DFT results

Crystal; Symmetry; System; Functional; Result
Al2CuRu; Cmmm; -; SevenNet-l3i5 (machine-learned potential); V/N 16.3 Å3/atom
Bi3Tl2LiSe6; C2/m; +1.5% biaxial strain in the (010) plane; HSE06@PBE; calculated electronic band gap 0.82 eV
PtSnS2Se2; Pm; -; MACE-MPA-0+D3(BJ) (machine-learned potential); lowest zone-center optical phonon frequency (negative if imaginary) 27.14 cm-1
bcc Sb; -; -; DFT (LDA); E − E(R-3m) 216.5 meV per atom